Simulation summary

(100) HfGeO₄ surface (No. 113), 4.6 Å film by DFT-LDA (remark: doubtful: it includes the strain energy of another functional's geometry) -> surface energy 1.41 J/m²
(10-10) MgIn₂As₂ surface (No. 194), 10.5 Å film by PET-OMat-S (machine-learned potential) -> surface energy 0.67 J/m²
(11-20) Nb₂CuCS₂ surface (No. 156), 10.0 Å film by r2SCAN meta-GGA (remark: doubtful: it includes the strain energy of another functional's geometry) -> surface energy 1.43 J/m²
Mg2NbPd3 (P4/mmm), (110) surface, 4.1 Å film by DFT (PBEsol) -> surface energy 1.68 J/m²
(100) BaSrZnP₂ surface (No. 36), 4.2 Å film by DFT (PBEsol) -> surface energy 0.69 J/m²
(110) ScPdAuZn surface (No. 216), 11.3 Å film by HISS+SOC (remark: doubtful: it includes the strain energy of another functional's geometry) -> surface energy 1.25 J/m²
(110) PdCuZnAl surface (No. 99), 10.7 Å film by r²SCAN+D3(BJ) -> surface energy 1.73 J/m²
(11-20) CaAlAsO surface (No. 186), 7.8 Å film by HSE06 hybrid DFT -> surface energy 0.82 J/m²
(111) fluorite CeO₂ surface, 15.6 Å film by r²SCAN+SOC -> surface energy 0.86 J/m² [observed: CeO2 (Fm-3m): mean surface energy 0.86 J/m² (surface enthalpy, hydrated surface, averaged over facets, calorimetry on nanoparticles)]
(100) BeCN₂ surface (No. 119), 11.8 Å film by PET-MAD-S 1.6 (machine-learned potential) -> surface energy 0.37 J/m²
RbK5As2 (P3m1), (11-20) surface, 8.7 Å film by HSEsol (remark: doubtful: it includes the strain energy of another functional's geometry) -> surface energy 0.27 J/m²
Pt3Cu4 (C2/m), (100) surface, 10.4 Å film by HSE06 hybrid DFT (remark: doubtful: it includes the strain energy of another functional's geometry) -> surface energy 1.61 J/m²
Sr2SnS3 (C2/c), (001) surface, 15.9 Å film by optB88-vdW (remark: doubtful: it includes the strain energy of another functional's geometry) -> surface energy 0.64 J/m²
(100) Ca₂Au₂Cu surface (No. 71), 8.4 Å film by HSE06 hybrid DFT (remark: doubtful: it includes the strain energy of another functional's geometry) -> surface energy 0.83 J/m²
(001) NbNiAs surface (No. 62), 7.2 Å film by DFT (PBEsol) -> surface energy 2.05 J/m²
(100) Au₅Ag₄ surface (No. 139), 17.3 Å film by HSE12s (remark: doubtful: it includes the strain energy of another functional's geometry) -> surface energy 1.01 J/m²
MoIr3Al2 (P4/mmm), (110) surface, 8.1 Å film by r2SCAN meta-GGA -> surface energy 2.69 J/m²
(110) NbW₃ surface (No. 225), 4.5 Å film by DFT (PBEsol) -> surface energy 3.24 J/m²
(110) La₂Se₃ surface (No. 11), 11.3 Å film by HSE06 hybrid DFT -> surface energy 0.57 J/m²
BaSF (C2/m), (100) surface, 11.7 Å film by HSE12s (remark: doubtful: it includes the strain energy of another functional's geometry) -> surface energy 0.63 J/m²
(101) scheelite CaWO₄ surface, 4.7 Å film by DFT (PBEsol) -> surface energy 0.51 J/m²
CaMg4Au2 (P42/mnm), (001) surface, 8.9 Å film by DFT (PBEsol) -> surface energy 0.92 J/m²
(100) ZrNbNO₃ surface (No. 4), 5.0 Å film by r2SCAN meta-GGA -> surface energy 1.24 J/m²
(100) Ba₂Sr₃Ca₄ surface (No. 12), 8.3 Å film by r²SCAN+SOC (remark: doubtful: it includes the strain energy of another functional's geometry) -> surface energy 0.47 J/m²